| crystal | system | theory | remark | segregation energy at the most stable site, relative to a substitutional site in bulk Ru (negative = favorable segregation) [eV] |
|---|---|---|---|---|
| Cu-doped (11-22)[1-100] symmetric tilt GB in hcp Ru | 0.95 nm² per solute atom | RPBE | the same calculation in r2SCAN missed its lab check | -0.24 |